Calculated properties

We ran GGA-PBEsol on ReNi2Si (space group Fm-3m) (on the lattice of MnNi2Si) and found that its electronic density of states near the Fermi level (within about 0.2 eV) is 1.131 states/eV per atom and its mean carrier speed at the Fermi energy is 2.686 10⁵ m/s.